Calculated properties

* hexagonal intermetallic Ru$_{2}$CoCu (#187): HSEsol (remark: doubtful) net moment 0.43 μB per atom
* AgH3NBr (P21/m): DFT-HSE06 computed band gap 3.82 eV
* Sr2SnO4 (P42/ncm), Ru substituting for Sn, 1 in 4: DD-r2SCANH computed gap between filled and empty levels 3.503 eV, net spin moment of the cell 2 μB, largest spin moment on one atom 1.356 μB
* monoclinic iron ruthenium phosphide FeRuP$_{2}$ (#5): PBEsol+DMFT largest lasting moment of a d shell in the paramagnet 0.310 μB, largest instantaneous moment of a d shell 1.733 μB, mass enhancement of the quasiparticles 1.389
* orthorhombic yttrium indium nitride Y$_{2}$InN (#63), (1 1 0) slab, 10.3 Å slab: mBEEF (remark: doubtful: it includes the strain energy of another functional's geometry) surface energy 1.20 J/m²
* orthorhombic intermetallic Zr$_{2}$Sn (#62): DFT-PBEsol volume 21.6 Å³ per atom
* orthorhombic intermetallic HfPtZn (#63), (1 0 0) slab, 6.5 Å slab: vdW-DF-cx work function 4.06 eV
* monoclinic MoWS$_{3}$Se (#10), isolated sheet, 2-layer: r2SCAN+D3(BJ) cleavage energy 0.48 J/m²
* Al2PBi (I-42d), Si substituting for P, 1 in 8: DFT-r2SCAN substitution energy 2.14 eV
* trigonal intermetallic Ca$_{3}$Mg$_{4}$Y$_{2}$ (#164), (0001) slab, 10.2 Å slab: DFT-PBEsol work function 2.62 eV
* ilmenite-type zinc metasilicate: DD-RSH-CAM computed widest gap near the Fermi level 7.836 eV, computed gap between filled and empty levels 7.836 eV
* tetragonal intermetallic Sr$_{4}$Mg$_{3}$Al (#123), neutral Mg on the Sr site (8-fold site), 32-site supercell: AM05 density of states within about 0.4 eV of the Fermi level 0.771 states/eV per atom
* monoclinic actinium cobalt tin oxide Ac$_{2}$CoSnO$_{6}$ (#12), neutral Co on the Ac site, 30-site supercell: SOGGA (remark: not the ground state) net spin moment of the cell 13 μB, largest spin moment on one atom 2.686 μB
* intermetallic ScZr$_{2}$Zn$_{6}$, film, in (10$\bar{1}$0) orientation,, approximately 13 Å in thickness, {11-20}-oriented in the parent hexagonal frame, indium in place of the outermost zinc: BEEF-vdW work function 4.56 eV
* rhombohedral potassium hexafluoroiridate(V) (#166), (11$\bar{2}$0) slab, 7.6 Å slab: DFT-HSE06 largest spin moment on one atom 1.109 μB
* monoclinic WMoSi$_{3}$C$_{5}$ (#8): DFT (LDA) (remark: doubtful: it includes the strain energy of another functional's geometry) energy of mixing from W2Si3C5 and Mo2Si3C5 in the Imm2 structure -0.061 meV/atom
* ScO (R-3m): DFT (LDA) (remark: doubtful: it includes the strain energy of another functional's geometry) energy of formation -3.30 eV per atom
* rhombohedral francium chromium selenide FrCrSe$_{2}$ (#160), (11$\bar{2}$0) slab, 7.7 Å slab: DFT-PBEsol net moment 0.75 μB per atom
* tetragonal intermetallic V$_{4}$Ru$_{3}$Co (#123), (1 1 0) slab, 10.5 Å slab: optPBE-vdW work function 4.82 eV
* tetragonal titanium copper germanide TiCu$_{2}$Ge (#123): DFT-PBEsol density of states within about 0.4 eV of the Fermi level 0.591 states/eV per atom, shear modulus (Hill average) 64.32 GPa, Young's modulus (Hill average) 168.6 GPa, elastic constant C11 213.8 GPa, elastic constant C12 139.0 GPa, elastic constant C13 112.4 GPa
* tetragonal indium gallium arsenide In$_{4}$GaAs$_{5}$ (#119), (1 0 0) slab, 4.2 Å slab: DFT-HSE06 computed band gap 1.81 eV [lab value: Ga0.2In0.8As (alloy, F-43m): band gap 0.51 eV (film, 300 K, direct; epitaxial single crystal on (100) GaAs, n = 1e17-1e18 cm-3, electroreflectance)]
* MgLaPdSi2 (I-4m2), (100) surface, 8.3 Å film: r2SCAN+D3(BJ)-ATM+SOC density of states within about 0.2 eV of the Fermi level 0.506 states/eV per atom
* tetragonal intermetallic MgPt$_{6}$Bi (#123), neutral Bi on the Pt site (next to 4 Bi and 8 Pt), 32-site supercell: DFT-r2SCAN density of states within about 0.4 eV of the Fermi level 0.574 states/eV per atom
* orthorhombic barium copper manganese selenide BaCuMnSe$_{3}$ (#63), neutral Mn on the Cu site, 36-site supercell: PBEsol+DMFT largest lasting moment of a d shell in the paramagnet 4.178 μB, largest instantaneous moment of a d shell 4.256 μB
* hexagonal InHf$_{4}$C$_{2}$As (#187): HISS density of states within about 0.4 eV of the Fermi level 0.297 states/eV per atom
* orthorhombic cadmium zinc selenide CdZnSe$_{2}$ (#31), (1 0 0) slab, 8.2 Å slab: SCAN electron affinity 3.96 eV
* Na2ThP2 (P-3m1), (11-20) surface, 10.9 Å film: DFT-r2SCAN surface energy 0.91 J/m²
* K2PdF6 (P-3m1), neutral F vacancy, 27-atom cell, from the pure elements: DFT-PBEsol defect formation energy 2.77 eV
* tetragonal intermetallic La$_{2}$Au$_{3}$GaAl$_{4}$ (#115): PET-MAD-S 1.6 (machine-learned potential) bulk modulus 94 GPa
* Ti6CN2 (P42/mnm), O substituting for N, 1 in 8: DFT-PBEsol substitution energy -1.56 eV
* tetragonal cesium calcium fluoride Cs$_{4}$CaF$_{5}$ (#87), neutral Ca interstitial, 30-site supercell: DFT-HSE06 density of states within about 0.4 eV of the Fermi level 0.138 states/eV per atom
* trigonal calcium scandium copper germanide CaScCu$_{2}$Ge$_{2}$ (#164), neutral Cu on the Sc site, 24-site supercell: DFT-r2SCAN density of states within about 0.4 eV of the Fermi level 0.370 states/eV per atom